Simulation summary

Q: What does BEEF-vdW on rev-vdW-DF2 geometries give for an ordered monolayer of the thiol C6HF5S (R-SH → RS* + ½ H2, R = pentafluorophenyl) on bare Ir(111) substrate (coverage 3.93 molecules nm⁻², 2 per surface cell) (remark: not checked against measurements)?
A: The substrate work function before coating is 5.73 eV.

Q: What does r2SCAN ΔSCF on r2SCAN+rVV10 geometries give for a C atom (in C9H24N3Zr; bonded to 3 H and C; one of 3 alike) of the adsorbed product of the step N-H* + Zr(NEtMe)4 → N-Zr(NEtMe)3* + HNEtMe on β-Si3N4(0001) with 6.0 NH2 and 6.0 NH per nm² (coverage 0.67 per nm²) (remark: its lab check passed, but had no case like this; the product may have lower forms)?
A: The C 1s core ionization energy (relative to the vacuum level of the surface with no adsorbate, calibrated using one experimental peak) is 288.86 eV.

Q: What does optB88-vdW//rev-vdW-DF2 give for H atom adsorbed on Mo(321) at a N(CH₃)₂ precoverage of 3.6 nm⁻² (A = 1.11 nm²) (remark: the same calculation in rev-vdW-DF2 missed its lab check on clean surfaces)?
A: The ΔEf (vs. H₂(g)) is -0.81 eV and the change in adsorption energy relative to the clean surface (positive = weaker binding) is -0.05 eV.

Task: estimate the DD-PBE0 on HSE06 geometries result for the (Ca_Hf + N_O) complex in monoclinic HfO₂ (space group P2₁/c) (charge -2, spin 1/2, on the O site with 4 Hf at a mean 2.20 Å, about C1 symmetry, nucleus: Ca with 6 O at 2.18 to 2.36 Å and 1 N at 2.48 Å, part of the defect, 2.48 Å from the atom with the most spin) (remark: the isotropic part lacks core polarization).
Answer: isotropic ⁴³Ca hyperfine coupling a -7.26 MHz and anisotropic ⁴³Ca hyperfine constant b (A∥ = a + 2b) -2.65 MHz

Q: What does r2SCAN+rVV10 give for the etch step (*Si)(*SiH)Si(OH)2 + H2O2(g) → (*Si)Si(OH)3 + *SiH(OH) (H2O2 breaking the Si-Si chain bond; once the site has reacted with 1 H2O) on hydrogen-terminated silicon (110) with one Si-H bond per top-layer atom (in-plane cell area of 1.25 nm²)?
A: The Δμ⊥ per cell (outward positive, post-step minus pre-step surface, any gas product gone) is 0.01 e Å.

Task: estimate the HSE06 (relaxed in HSE06) result for interstitial H in amorphous In-Ga-Sn-Zn oxide (In:Ga:Sn:Zn = 2:1:1:2) (145-atom sample no. 6, Fermi level at the conduction band minimum, against ½H2) (remark: a learned potential made the glass; the activation energy is too high, to judge by measurements on In-Ga-Zn oxides).
Answer: formation plus migration energy for long-range diffusion, from the lowest-energy site, charge state +1 0.18 eV

Q: What does rev-vdW-DF2 give for the band of the O-H stretch of OH bonded to Hf and Si (one mode per cell) at the reacting site after the step O-H* + Hf(NEt2)4 → O-Hf(NEt2)3* + HNEt2 on α-cristobalite SiO2(101) with 4.9 single silanols per nm² (1.6 nm² cell) (remark: not checked against measurements; the product may have lower forms)?
A: The infrared intensity per cell for polarization perpendicular to the surface is 18 km/mol.

Task: estimate the r²SCAN result for a Ga atom (bonded to 5 O at 1.88 to 1.92 Å) in amorphous Ga2O3 (defect-free, quenched sample 5) (remark: such values missed their lab check; a learned potential made the glass).
Answer: ⁷¹Ga quadrupole coupling C_Q (eQV_zz/h) 13.8 MHz and quadrupolar asymmetry 0.77

Q: What does r²SCAN give for a Zn atom (with a share of the trapped electrons; neighbours O at 1.93, 2.00 and 2.05 Å; nearest metal Zn at 2.53 Å; 3.89 Å from the defect) at interstitial H (charge -1; as a hydroxyl; nearest metals Ga at 2.5 Å, In at 2.7 Å, In at 3.0 Å, Ga at 3.1 Å and Zn at 3.1 Å) in amorphous In-Ga-Zn oxide (In:Ga:Zn = 1:2:1) (remark: not checked against measurements; a learned potential made the glass; it may ionize in a larger cell; metals trap two of the electrons, and in HSE06 such forms are almost never as stable as charge +1; without the cell's charged background, about 0.2 eV higher per unit of positive charge; with the core hole its sign may differ)?
A: The initial-state contribution to the Zn 1s binding energy shift from the average over Zn atoms in the defect-free film is 0.16 eV and the initial-state Zn 1s core-level binding energy shift relative to the same atom in the defect-free structure is 0.52 eV.

Task: estimate the LAK ΔSCF on r2SCAN geometries result for an In atom (neighbours O at 2.17, 2.19, 2.20, 2.24 and 2.26 Å; H at 1.87 Å; nearest metal Ga at 3.15 Å; 1.87 Å from the defect) at an O vacancy with one H 2.2 Å away (charge -1; as H on metal; the missing O was bonded to 1 In and 2 Ga; the metals nearest to the vacant site are Ga at 1.0 Å, Ga at 1.8 Å, In at 2.7 Å, In at 3.0 Å and Zn at 3.4 Å) in amorphous indium gallium zinc oxide with an atomic ratio of In:Ga:Zn = 2:1:1 (remark: not checked against measurements; a learned potential made the glass; metals trap two of the electrons, and in HSE06 such forms are almost never as stable as charge +1; without the cell's charged background, about 0.2 eV higher per unit of positive charge).
Answer: XPS chemical shift ΔEb of the In 3d level relative to its mean in the defect-free film -0.09 eV

Q: What does rev-vdW-DF2//r2SCAN+rVV10 give for the reaction O(g) → O(surface) on O-adsorbed Au(111) (θ = 1.1 O/nm², initially adsorbate-free surface) (cell area 0.87 nm²) (remark: r2SCAN+rVV10 missed its lab check)?
A: The average ΔE of reaction over the coverage range from zero to the present coverage is -3.21 eV.

Q: What does HSE06 give for the point defect Sc_Al in alpha-Al₂O₃ (space group R3̄c) (charge +1, spin 1/2, about C1 symmetry, nucleus: Al with 5 O at 1.78 to 1.97 Å, 2.4 Å from the atom with the most spin) (remark: the isotropic part lacks core polarization)?
A: The smallest-magnitude principal component of A(²⁷Al) is -10.6 MHz, the ²⁷Al principal hyperfine constant Aii (middle in magnitude) is -12.8 MHz and the principal ²⁷Al hyperfine coupling of largest magnitude is -12.9 MHz.

Q: What does r2SCAN+rVV10 give for the reaction H(surface) + 1/2 F2(g) → F(surface) + 1/2 H2(g) on 4H-SiC(000-1), with one H on each top C atom, after replacing 12.2 H per nm² by F (0.98 nm² cell) (remark: this method missed its lab check on metals; a rebuilt layer, which a real surface needn't reach; on the hexagonally stacked one of this polytype's two terraces)?
A: The average ΔE of reaction over the coverage range from zero to the present coverage is -2.90 eV.

Task: estimate the ωB97M-V/C-PCM//B3LYP-D4 with no outer waters and a literature proton hydration energy result for the aqueous half-reaction [Ru(C6H5O7)(H2O)3] + e⁻ ⇌ [Ru(C6H5O7)(H2O)3]⁻ (ligand, in any protonation state: citrate) (remark: the same calculation in ωB97M-V/SMD missed its lab check).
Answer: standard-state reduction potential referenced to SHE 0.00 V

Task: estimate the r2SCAN+rVV10 result for a bilayer of MoSiGeN4 (N-Si-N-Mo-N-Ge-N from the bottom) on MoSi2N4 midway between AbBcBbA BcCaCcB and AbBcBbA CaAbAaC stacking (stacking listed bottom to top, anions in uppercase, layers strained to a common in-plane lattice constant) (remark: not checked against measurements).
Answer: energy relative to AbBcBbA BcCaCcB stacking 13.33 meV per unit cell, van der Waals gap (distance between facing atomic planes) 3.074 Å and electrostatic potential of the top vacuum region relative to the bottom one -581.5 mV

Q: What does ωB97X-D3(BJ) give for the gas-phase ligand-exchange reaction SiBr₄ + SiH₂I₂ → SiBr₃I + SiH₂BrI?
A: The interatomic distance R(Si-I) of the newly created bond in the first product is 2.39 Å, the first-product Mayer bond order for the newly created Si–I bond is 1.25, the first product's Hirshfeld charge on silicon is 0.23 e, the length of the newly formed Si–Br bond in the second product is 2.20 Å, the Mayer bond order (MBO) of the newly formed Si–Br bond in the second product is 1.17 and the partial atomic charge of silicon in the second product (Hirshfeld method) is 0.27 e.